Relaxed structures from a DFT study of interstitial Li at the perfect basal screw dislocation in AlN (P63mc)

They can include metastable forms and reference structures, such as a clean host or a free molecule. Learned potentials proposed many of the starting structures, and made any amorphous part.

The defect in the perfect supercell (Al288LiN288, charge +1), relaxed in r2SCAN:
577
Lattice="16.144 -14.9349 0 16.144 14.9349 0 0 0 12.4276" pbc="T T T"
N 17.936 -13.036 0.004
Al 14.352 -12.462 0
N 19.731 -10.556 0
Al 12.56 -9.973 0
Al 17.937 -9.961 0.002
N 12.561 -8.074 0
N 17.938 -8.067 0
N 23.315 -8.071 0.001
Al 8.976 -7.487 0
Al 14.353 -7.479 0
Al 19.731 -7.475 0.001
N 8.974 -5.586 0
N 14.354 -5.581 0
N 19.731 -5.578 0
N 25.109 -5.584 0
Al 7.183 -5.002 0.002
Al 12.561 -4.993 0
Al 17.938 -4.988 0
Al 23.316 -4.991 0
N 7.174 -3.099 0
N 12.559 -3.094 0
N 17.938 -3.089 0
N 23.316 -3.092 0
N 28.686 -3.1 0.004
Al 8.976 -2.51 0
Al 14.353 -2.502 0
Al 19.731 -2.5 0
Al 25.108 -2.505 0.001
N 8.973 -0.61 0.001
N 14.351 -0.602 0
N 19.732 -0.6 0
N 25.113 -0.605 0
Al 7.19 -0.016 0.006
Al 12.558 -0.015 0
Al 17.938 -0.011 0
Al 23.319 -0.014 0
N 7.173 1.881 0
N 12.554 1.885 0
N 17.938 1.89 0
N 23.321 1.886 0
N 28.706 1.88 -0.001
Al 3.589 2.491 0.003
Al 8.971 2.474 0.001
Al 14.349 2.474 0
Al 19.732 2.476 0
Al 25.115 2.472 0
N 8.965 4.372 0
N 14.347 4.376 0
N 19.732 4.379 -0.001
N 25.117 4.372 0
Al 7.174 4.967 0.002
Al 12.551 4.959 0
Al 17.937 4.964 0
Al 23.324 4.959 -0.001
N 12.55 6.859 0.001
N 17.938 6.87 -0.001
Al 14.341 7.441 0.004
Al 19.734 7.448 0.002
Al 8.965 7.452 0.001
N 14.339 9.342 0.006
N 19.735 9.362 0.005
Al 12.543 9.934 0.003
Al 17.936 9.928 0.002
Al 14.323 12.422 0.012
Al 3.64 -2.598 0.088
Al 1.759 0.032 0.058
N 6.273 -0.614 1.549
Al 4.482 -0.025 1.548
N 4.478 1.871 1.546
N 15.247 11.836 1.55
N 15.249 -13.054 1.554
Al 17.034 -12.446 1.565
N 11.665 -10.564 1.553
N 17.042 -10.556 1.555
Al 15.246 -9.967 1.554
Al 20.628 -9.964 1.555
N 9.871 -8.075 1.553
N 15.249 -8.07 1.553
N 20.627 -8.069 1.554
Al 11.665 -7.484 1.553
Al 17.042 -7.477 1.554
Al 22.42 -7.478 1.554
N 6.29 -5.594 1.556
N 11.665 -5.585 1.553
N 17.043 -5.579 1.554
N 22.42 -5.581 1.554
Al 9.873 -4.998 1.554
Al 15.249 -4.99 1.553
Al 20.627 -4.988 1.554
Al 26.003 -4.996 1.555
N 4.516 -3.126 1.601
N 9.869 -3.097 1.553
N 15.249 -3.091 1.553
N 20.627 -3.09 1.553
N 26.004 -3.096 1.555
Al 6.304 -2.513 1.566
Al 11.664 -2.506 1.553
Al 17.042 -2.5 1.553
Al 22.42 -2.502 1.554
Al 27.793 -2.508 1.557
N 0.887 -0.608 1.569
N 11.661 -0.606 1.554
N 17.041 -0.6 1.553
N 22.422 -0.602 1.553
N 27.805 -0.608 1.552
Al 9.87 -0.018 1.556
Al 15.248 -0.013 1.553
Al 20.629 -0.012 1.553
Al 26.009 -0.017 1.553
Al 31.378 -0.016 1.562
N 9.863 1.881 1.554
N 15.246 1.887 1.553
N 20.629 1.889 1.553
N 26.013 1.883 1.553
Al 6.277 2.472 1.553
Al 11.658 2.472 1.554
Al 17.04 2.475 1.553
Al 22.424 2.474 1.553
Al 27.806 2.472 1.553
N 6.274 4.37 1.553
N 11.655 4.372 1.554
N 17.04 4.377 1.552
N 22.425 4.375 1.553
Al 9.862 4.961 1.554
Al 15.245 4.96 1.554
Al 20.631 4.961 1.553
Al 26.014 4.96 1.553
N 9.86 6.86 1.554
N 15.245 6.862 1.555
N 20.632 6.866 1.553
Al 11.653 7.448 1.555
Al 17.038 7.447 1.555
Al 22.432 7.44 1.555
N 11.653 9.348 1.556
N 17.04 9.353 1.552
Al 15.24 9.932 1.555
Al 20.644 9.904 1.574
Al 17.037 12.426 1.557
N 17.937 -13.054 3.107
Al 14.348 -12.46 3.109
N 14.354 -10.563 3.107
N 19.731 -10.565 3.106
Al 12.559 -9.973 3.107
Al 17.939 -9.966 3.109
N 12.561 -8.074 3.107
N 17.939 -8.07 3.107
N 23.314 -8.074 3.107
Al 8.977 -7.489 3.107
Al 14.353 -7.48 3.107
Al 19.731 -7.477 3.108
N 8.977 -5.588 3.108
N 14.354 -5.582 3.107
N 19.731 -5.579 3.107
N 25.108 -5.585 3.108
Al 7.188 -5.004 3.11
Al 12.562 -4.994 3.107
Al 17.938 -4.988 3.107
Al 23.315 -4.992 3.108
N 7.189 -3.102 3.113
N 12.56 -3.094 3.106
N 17.938 -3.089 3.107
N 23.316 -3.092 3.107
N 28.698 -3.098 3.107
Al 3.59 -2.514 3.126
Al 8.981 -2.509 3.109
Al 14.353 -2.502 3.107
Al 19.731 -2.5 3.107
Al 25.108 -2.505 3.108
N 3.585 -0.615 3.102
N 8.967 -0.609 3.106
N 14.351 -0.603 3.107
N 19.732 -0.6 3.107
N 25.113 -0.605 3.106
N 30.49 -0.611 3.109
Al 1.791 -0.016 3.118
Al 7.175 -0.019 3.108
Al 12.558 -0.016 3.108
Al 17.938 -0.012 3.107
Al 23.319 -0.015 3.106
Al 28.695 -0.018 3.108
N 7.17 1.878 3.106
N 12.554 1.884 3.107
N 17.938 1.889 3.107
N 23.321 1.885 3.106
N 28.703 1.881 3.107
Al 3.587 2.473 3.107
Al 8.967 2.471 3.107
Al 14.348 2.473 3.107
Al 19.732 2.474 3.107
Al 25.116 2.471 3.107
N 8.964 4.37 3.107
N 14.347 4.374 3.107
N 19.732 4.376 3.106
N 25.118 4.371 3.107
Al 7.172 4.963 3.107
Al 12.553 4.96 3.107
Al 17.936 4.959 3.107
Al 23.324 4.957 3.108
N 12.552 6.86 3.107
N 17.936 6.862 3.107
N 23.326 6.858 3.108
Al 14.345 7.447 3.108
Al 19.731 7.438 3.111
Al 8.964 7.451 3.108
N 14.347 9.349 3.107
N 19.73 9.339 3.113
Al 12.55 9.936 3.108
Al 17.938 9.93 3.109
N 17.941 11.835 3.103
Al 14.345 12.424 3.109
N 15.249 -13.055 4.66
Al 17.039 -12.458 4.66
N 11.664 -10.564 4.66
N 17.043 -10.562 4.66
Al 15.248 -9.969 4.66
Al 20.628 -9.971 4.66
N 9.872 -8.076 4.66
N 15.25 -8.072 4.66
N 20.626 -8.073 4.66
Al 11.665 -7.485 4.66
Al 17.042 -7.477 4.66
Al 22.419 -7.481 4.66
N 6.283 -5.589 4.66
N 11.666 -5.585 4.66
N 17.043 -5.58 4.66
N 22.419 -5.583 4.66
Al 9.876 -4.998 4.66
Al 15.249 -4.99 4.66
Al 20.627 -4.989 4.66
Al 26.005 -4.996 4.66
N 4.492 -3.105 4.66
N 9.875 -3.098 4.66
N 15.249 -3.091 4.66
N 20.627 -3.09 4.66
N 26.007 -3.096 4.66
Al 6.288 -2.513 4.66
Al 11.667 -2.505 4.66
Al 17.042 -2.5 4.66
Al 22.42 -2.502 4.66
Al 27.799 -2.509 4.66
N 0.895 -0.614 4.66
N 6.276 -0.613 4.66
N 11.659 -0.605 4.66
N 17.041 -0.601 4.66
N 22.422 -0.602 4.66
N 27.802 -0.609 4.66
Al 4.487 -0.02 4.66
Al 9.866 -0.017 4.66
Al 15.248 -0.014 4.66
Al 20.628 -0.013 4.66
Al 26.008 -0.017 4.66
Al 31.386 -0.019 4.66
N 4.481 1.877 4.66
N 9.861 1.881 4.66
N 15.246 1.886 4.66
N 20.629 1.888 4.66
N 26.012 1.882 4.66
Al 6.277 2.472 4.66
Al 11.657 2.472 4.66
Al 17.04 2.474 4.66
Al 22.424 2.472 4.66
Al 27.804 2.472 4.66
N 6.275 4.369 4.66
N 11.655 4.372 4.66
N 17.039 4.375 4.66
N 22.426 4.372 4.66
Al 9.862 4.96 4.66
Al 15.244 4.96 4.66
Al 20.632 4.956 4.66
Al 26.014 4.959 4.66
N 9.861 6.86 4.66
N 15.244 6.862 4.66
N 20.633 6.857 4.66
Al 11.654 7.448 4.66
Al 17.037 7.446 4.66
Al 22.428 7.443 4.66
N 11.655 9.349 4.66
N 17.039 9.349 4.66
Al 15.243 9.934 4.66
Al 20.634 9.927 4.66
N 15.247 11.835 4.66
Al 17.037 12.421 4.66
N 17.937 -13.054 6.214
Al 14.348 -12.46 6.212
N 14.354 -10.563 6.214
N 19.731 -10.565 6.215
Al 12.559 -9.973 6.214
Al 17.939 -9.966 6.212
N 12.561 -8.074 6.214
N 17.939 -8.07 6.213
N 23.314 -8.074 6.214
Al 8.977 -7.489 6.213
Al 14.353 -7.48 6.214
Al 19.731 -7.477 6.213
N 8.977 -5.588 6.213
N 14.354 -5.582 6.214
N 19.731 -5.579 6.214
N 25.108 -5.585 6.213
Al 7.188 -5.004 6.21
Al 12.562 -4.994 6.214
Al 17.938 -4.988 6.214
Al 23.315 -4.992 6.213
N 7.189 -3.102 6.208
N 12.56 -3.094 6.214
N 17.938 -3.089 6.214
N 23.316 -3.092 6.213
N 28.698 -3.098 6.214
Al 3.59 -2.514 6.195
Al 8.981 -2.509 6.211
Al 14.353 -2.502 6.214
Al 19.731 -2.5 6.214
Al 25.108 -2.505 6.213
N 3.585 -0.615 6.219
N 8.967 -0.609 6.214
N 14.351 -0.603 6.214
N 19.732 -0.6 6.214
N 25.113 -0.605 6.214
N 30.49 -0.611 6.212
Al 1.791 -0.016 6.203
Al 7.175 -0.019 6.213
Al 12.558 -0.016 6.213
Al 17.938 -0.012 6.214
Al 23.319 -0.015 6.214
Al 28.695 -0.018 6.212
N 7.17 1.878 6.215
N 12.554 1.884 6.214
N 17.938 1.889 6.214
N 23.321 1.885 6.215
N 28.703 1.881 6.214
Al 3.587 2.473 6.214
Al 8.967 2.471 6.214
Al 14.348 2.473 6.214
Al 19.732 2.474 6.214
Al 25.116 2.471 6.214
N 8.964 4.37 6.214
N 14.347 4.374 6.214
N 19.732 4.376 6.215
N 25.118 4.371 6.214
Al 7.172 4.963 6.214
Al 12.553 4.96 6.213
Al 17.936 4.959 6.214
Al 23.324 4.957 6.213
N 12.553 6.86 6.214
N 17.936 6.862 6.214
N 23.326 6.858 6.213
Al 14.345 7.447 6.213
Al 19.732 7.438 6.21
Al 8.964 7.451 6.213
N 14.347 9.349 6.213
N 19.73 9.339 6.208
Al 12.55 9.936 6.213
Al 17.938 9.93 6.212
N 17.941 11.835 6.217
Al 14.345 12.424 6.212
N 4.516 -3.126 7.72
Al 20.644 9.904 7.747
N 15.249 -13.054 7.767
Al 17.034 -12.445 7.756
N 11.665 -10.564 7.768
N 17.042 -10.556 7.766
Al 15.246 -9.967 7.767
Al 20.628 -9.965 7.765
N 9.871 -8.075 7.768
N 15.249 -8.07 7.768
N 20.627 -8.069 7.767
Al 11.665 -7.484 7.767
Al 17.042 -7.477 7.766
Al 22.42 -7.479 7.766
N 6.29 -5.594 7.765
N 11.665 -5.585 7.768
N 17.043 -5.579 7.767
N 22.42 -5.581 7.767
Al 9.873 -4.998 7.767
Al 15.249 -4.99 7.767
Al 20.627 -4.988 7.767
Al 26.003 -4.996 7.766
N 9.869 -3.097 7.768
N 15.249 -3.091 7.768
N 20.627 -3.09 7.767
N 26.004 -3.096 7.766
Al 6.304 -2.513 7.755
Al 11.664 -2.506 7.767
Al 17.042 -2.5 7.767
Al 22.42 -2.502 7.767
Al 27.793 -2.508 7.763
N 0.887 -0.608 7.752
N 6.273 -0.614 7.772
N 11.661 -0.606 7.767
N 17.041 -0.6 7.768
N 22.422 -0.602 7.768
N 27.805 -0.608 7.768
Al 4.482 -0.025 7.773
Al 9.87 -0.018 7.765
Al 15.248 -0.013 7.767
Al 20.629 -0.012 7.768
Al 26.009 -0.017 7.768
Al 31.378 -0.016 7.759
N 4.478 1.871 7.775
N 9.863 1.881 7.767
N 15.246 1.888 7.768
N 20.629 1.889 7.768
N 26.013 1.883 7.768
Al 6.277 2.472 7.768
Al 11.658 2.472 7.767
Al 17.04 2.475 7.768
Al 22.424 2.474 7.768
Al 27.806 2.472 7.768
N 6.274 4.37 7.768
N 11.655 4.372 7.767
N 17.04 4.377 7.768
N 22.425 4.375 7.768
Al 9.862 4.961 7.766
Al 15.245 4.96 7.766
Al 20.631 4.961 7.767
Al 26.014 4.96 7.768
N 9.86 6.86 7.767
N 15.245 6.862 7.766
N 20.632 6.866 7.767
Al 11.653 7.448 7.766
Al 17.038 7.447 7.766
Al 22.432 7.44 7.766
N 11.653 9.348 7.765
N 17.04 9.353 7.769
Al 15.24 9.932 7.766
N 15.247 11.836 7.771
Al 17.037 12.426 7.764
Al 3.64 -2.598 9.233
N 17.936 -13.036 9.316
Al 14.352 -12.462 9.321
N 14.356 -10.565 9.322
N 19.731 -10.555 9.321
Al 12.56 -9.973 9.321
Al 17.937 -9.961 9.319
N 12.561 -8.074 9.321
N 17.938 -8.067 9.321
N 23.315 -8.071 9.32
Al 8.976 -7.487 9.321
Al 14.353 -7.479 9.32
Al 19.731 -7.475 9.32
N 8.974 -5.586 9.321
N 14.354 -5.581 9.321
N 19.731 -5.578 9.32
N 25.109 -5.584 9.32
Al 7.183 -5.002 9.319
Al 12.561 -4.993 9.321
Al 17.938 -4.988 9.32
Al 23.316 -4.991 9.32
N 7.174 -3.099 9.321
N 12.559 -3.094 9.321
N 17.938 -3.089 9.321
N 23.316 -3.092 9.32
N 28.686 -3.1 9.317
Al 8.976 -2.51 9.321
Al 14.353 -2.502 9.321
Al 19.731 -2.5 9.321
Al 25.108 -2.505 9.32
N 8.973 -0.61 9.319
N 14.351 -0.602 9.321
N 19.732 -0.6 9.321
N 25.113 -0.605 9.321
N 30.501 -0.614 9.323
Al 1.759 0.032 9.263
Al 7.19 -0.016 9.315
Al 12.558 -0.015 9.32
Al 17.938 -0.011 9.321
Al 23.319 -0.014 9.321
Al 28.699 -0.018 9.322
N 7.173 1.881 9.321
N 12.554 1.885 9.321
N 17.938 1.89 9.321
N 23.321 1.886 9.321
N 28.706 1.88 9.322
Al 3.589 2.491 9.318
Al 8.971 2.474 9.32
Al 14.349 2.474 9.321
Al 19.732 2.476 9.321
Al 25.115 2.472 9.321
N 8.965 4.372 9.32
N 14.347 4.376 9.321
N 19.732 4.379 9.321
N 25.117 4.372 9.321
Al 7.174 4.967 9.319
Al 12.551 4.959 9.32
Al 17.937 4.964 9.321
Al 23.324 4.959 9.321
N 12.55 6.859 9.32
N 17.938 6.87 9.322
N 23.324 6.861 9.322
Al 14.341 7.441 9.317
Al 19.734 7.448 9.319
Al 8.965 7.452 9.32
N 14.339 9.342 9.314
N 19.735 9.362 9.316
Al 12.543 9.934 9.318
Al 17.936 9.928 9.319
N 17.948 11.851 9.339
Al 14.323 12.422 9.308
N 3.57 -0.641 9.35
N 15.259 -13.063 10.874
Al 17.038 -12.443 10.874
N 11.665 -10.564 10.874
N 17.043 -10.555 10.874
Al 15.247 -9.965 10.874
Al 20.629 -9.961 10.874
N 9.871 -8.074 10.874
N 15.249 -8.069 10.874
N 20.627 -8.067 10.874
Al 11.665 -7.484 10.874
Al 17.042 -7.475 10.874
Al 22.421 -7.478 10.874
N 6.28 -5.582 10.874
N 11.664 -5.584 10.874
N 17.042 -5.578 10.874
N 22.42 -5.58 10.874
Al 9.872 -4.998 10.874
Al 15.249 -4.989 10.874
Al 20.627 -4.988 10.874
Al 26.003 -4.995 10.874
N 4.465 -3.084 10.874
N 9.868 -3.097 10.874
N 15.248 -3.09 10.874
N 20.627 -3.09 10.874
N 26.004 -3.096 10.874
Al 6.286 -2.508 10.874
Al 11.664 -2.505 10.874
Al 17.042 -2.5 10.874
Al 22.42 -2.501 10.874
Al 27.793 -2.509 10.874
Li 2.689 -1.413 10.874
N 0.931 -0.64 10.874
N 6.297 -0.607 10.874
N 11.661 -0.606 10.874
N 17.041 -0.6 10.874
N 22.422 -0.602 10.874
N 27.806 -0.609 10.874
Al 4.553 0.031 10.874
Al 9.87 -0.017 10.874
Al 15.248 -0.013 10.874
Al 20.628 -0.012 10.874
Al 26.009 -0.017 10.874
Al 31.396 -0.025 10.874
N 4.488 1.898 10.874
N 9.863 1.882 10.874
N 15.246 1.888 10.874
N 20.629 1.889 10.874
N 26.014 1.882 10.874
Al 6.291 2.489 10.874
Al 11.658 2.472 10.874
Al 17.04 2.476 10.874
Al 22.424 2.474 10.874
Al 27.806 2.472 10.874
N 6.278 4.379 10.874
N 11.655 4.372 10.874
N 17.04 4.38 10.874
N 22.423 4.376 10.874
Al 9.862 4.962 10.874
Al 15.244 4.962 10.874
Al 20.63 4.963 10.874
Al 26.014 4.961 10.874
N 9.86 6.861 10.874
N 15.243 6.867 10.874
N 20.63 6.87 10.874
Al 11.653 7.447 10.874
Al 17.036 7.449 10.874
Al 22.428 7.447 10.874
N 11.654 9.348 10.874
N 17.032 9.363 10.874
Al 15.217 9.905 10.874
Al 20.634 9.928 10.874
N 15.187 11.81 10.874
Al 16.936 12.338 10.874
N 14.356 -10.565 12.426
N 3.57 -0.641 12.398
N 30.501 -0.614 12.426
Al 28.699 -0.018 12.426
N 23.324 6.861 12.426
N 17.948 11.851 12.409
